{"formula": "Br in place of one Si atom in the top plane of the Si-terminated MnP-type RhSi(011) surface", "case": "shortest axis b, longest axis c", "xc": "BEEF-vdW on rescaled rev-vdW-DF2 geometries", "remark": "the same calculation in rev-vdW-DF2 missed its lab check on pure metals", "E_sub (Br from HBr(g) − ½H2(g), Si to Si(s)) [eV]": 0.36}
{"formula": "Zr in place of one Al atom 2.2 Å below the Al/Ir-terminated IrAl(110) surface", "xc": "RPBE on rescaled rev-vdW-DF2 geometries", "remark": "the same calculation in rev-vdW-DF2 missed its lab check on pure metals", "substitutional energy of Zr at the Al site (μ_Zr and μ_Al from the pure solids) [eV]": 0.30, "segregation energy E_seg with respect to the same type of site at a depth of 4.4 Å (negative if this site is favoured) [eV]": -0.36}